Computed values

Task: estimate the r2SCAN+SOC result for HfTiZnIn (space group P4mm) (+2.4% biaxial strain in the (001) plane, other dimensions held).
Answer: density of states within about 0.2 eV of the Fermi energy 0.978 states/eV per atom, average electron speed at the Fermi level 2.495 10⁵ m/s, strain energy 14.93 meV/atom and average in-plane stress (σxx + σyy)/2 (tensile > 0) 5.129 GPa

Task: estimate the r2SCAN+rVV10 result for La2 Ni1 Si3 (space group Pmm2).
Answer: density of states within about 0.2 eV of the Fermi energy 0.426 states/eV per atom

Task: estimate the r²SCAN result for AgBS2 (space group C2/c).
Answer: static relative permittivity 9

Task: estimate the HSE06 result for Cl6 Cs2 Pu1 (space group P-3m1) (+2.4% (11-20) biaxial strain, out-of-plane dimension fixed).
Answer: maximum local spin moment 4.246 μB